{"formula": "Mg single atom + V_Se(top) + V_Se(bottom), nearest pair, in free-standing 1T-HfSe2 monolayer", "case": "transition-state structure for through-plane migration across the sheet", "xc": "r²SCAN+rVV10", "atom-to-midplane distance of the sheet [angstrom]": 0.00, "Bader charge of Mg [e]": 1.21, "shortest magnesium–hafnium distance [angstrom]": 2.77, "E_def of the sheet [eV]": 0.48}
{"formula": "Re single atom + V_S(top) + V_S(bottom), nearest pair, in free-standing 1T-TiS2 monolayer", "case": "at the minimum-energy position", "xc": "r²SCAN+rVV10", "remark": "a lower state that displaces an atom of the sheet isn't counted", "atom-to-midplane distance of the sheet [angstrom]": 0.70, "Bader charge of Re [e]": 0.30, "Re magnetic moment (Hirshfeld) [Bohr magnetons]": 0.02, "net magnetic moment (spin) [Bohr magnetons]": 3, "shortest rhenium–titanium distance [angstrom]": 2.38, "shortest rhenium–sulfur distance [angstrom]": 2.41}
{"formula": "Ca adatom on a free-standing 1H-MoTe2 monolayer with a V_Te2 column vacancy (top and bottom Te of the same column missing)", "case": "adsorbed state, relaxed", "xc": "r²SCAN+rVV10", "remark": "this method missed its lab check", "atom-to-midplane distance of the sheet [angstrom]": 2.63}
{"formula": "one Ta atom on free-standing pristine monolayer WSe2 in the 1H phase, under 2% biaxial tension", "case": "at the minimum-energy position", "xc": "r²SCAN+rVV10", "atom-to-midplane distance of the sheet [angstrom]": 0.00, "Bader charge of Ta [e]": 1.41, "Ta magnetic moment (Hirshfeld) [Bohr magnetons]": 0.17, "net magnetic moment (spin) [Bohr magnetons]": 1, "shortest tantalum–selenium distance [angstrom]": 2.53, "shortest tantalum–tungsten distance [angstrom]": 2.60}
{"formula": "Sr adatom on a free-standing 1H-MoTe2 monolayer with a V_Te2 column vacancy (top and bottom Te of the same column missing)", "case": "at the minimum-energy position", "xc": "r²SCAN+rVV10", "atom-to-midplane distance of the sheet [angstrom]": 0.00, "Bader charge of Sr [e]": 1.48, "Sr magnetic moment (Hirshfeld) [Bohr magnetons]": 0.00, "net magnetic moment (spin) [Bohr magnetons]": 0.0, "shortest strontium–molybdenum distance [angstrom]": 3.60, "shortest strontium–tellurium distance [angstrom]": 3.61}
{"formula": "one Si atom on free-standing monolayer h-BN with a six-atom pore (one ring) whose 6 edge atoms are each terminated by one H", "case": "at a site where it displaces an atom of the sheet", "xc": "r²SCAN+rVV10", "remark": "bonds of the sheet break open", "distance to the membrane center plane [angstrom]": 1.17, "in-plane offset d∥ relative to the defect center [angstrom]": 1.35, "smallest separation between the guest silicon and any hydrogen atom of the host sheet [angstrom]": 1.51, "smallest separation between the guest silicon and any boron atom of the host sheet [angstrom]": 2.05}